First-principles data

HSE06 hybrid DFT run on KLYF(010) slab [No. 14], terminated by Li over F, F, K, F, F and F, from the bulk band edges finished: ionization potential = 8.94 eV
r2SCAN+rVV10 run on Sr₃Bi₂O(010) slab [No. 63], terminated by Sr over Bi finished: average surface stress (fxx + fyy)/2 (positive in tension) = 0.3 N/m
HSE06 hybrid DFT run on rock salt calcium sulfide [No. 225], N atom occupying a S lattice site finished: (0/2+) thermodynamic transition level above the valence band edge = 0.75 eV, (0/2+) thermodynamic transition level below the conduction band edge = 2.67 eV, (−/0) thermodynamic transition level above the valence band edge = 1.46 eV, (−/0) thermodynamic transition level below the conduction band edge = 1.96 eV
r2SCAN meta-GGA run on BaCuIn₂ [No. 63], neutral Cu vacancy, Cu-rich regime finished: formation enthalpy = 0.40 eV
r2SCAN+rVV10 with HSE06 band edges run on AgAl₃As₂Te₂ [No. 115], N atom occupying a Te lattice site, in the growth limit that most favours this defect finished: defect formation energy with EF halfway between the VBM and CBM = 2.33 eV
r2SCAN with HSE06 band edges run on Ba₄PtTi₂O₁₀ [No. 64], F atom occupying an O lattice site, 8f lattice site located at 0, 0.23, 0.35 finished: (−/+) thermodynamic transition level above the valence band edge = 2.53 eV, (−/+) thermodynamic transition level below the conduction band edge = 1.18 eV
r2SCAN+rVV10 with HSE06 band edges run on BaCuScTe₂Se [No. 63], F atom occupying a Se lattice site, in the growth limit that most favours this defect (remark: further charges may be stable) finished: defect formation energy ΔHD,q (q = +1, EF = EV) = 1.21 eV, defect formation energy ΔHD,q (q = 0, EF = EV) = 2.21 eV
r2SCAN with HSE06 band edges run on beryllium oxide [No. 136], Be self-interstitial (remark: further charges may be stable) finished: emission FWHM at 300 K for hole capture in charge state +1 = 1.14 eV